Simulation summary

Formula & Case & Method & Remark & Thermodynamic transition level ε(+2/0) relative to the 4H-SiC valence band maximum [eV] & Thermodynamic charge-transition level ε(+2/0) below the conduction-band minimum of 4H-SiC [eV] & Defect level (+2/0) above E$_{V}$ of a-SiO$_{2}$ [eV] & (+2/0) charge transition level below the CBM of amorphous SiO$_{2}$ [eV] \\
\hline
interstitial C near the SiO$_{2}$/4H-SiC interfaces on both polar faces (model 3) & 4.9 Å from interface 1 on the amorphous SiO$_{2}$ side, Si face (0001) of 4H-SiC, q = +2: 1 O + 1 Si bonds, q = -1: 1 O + 2 Si bonds & HSE06 & one site in one model; includes a wider rearrangement of the stack; the defect moves or rebonds away from this site; not converged with the cell's size; its depth differs with its charge; this method missed its lab check & 0.34 & 2.80 & 3.00 & 4.48 \\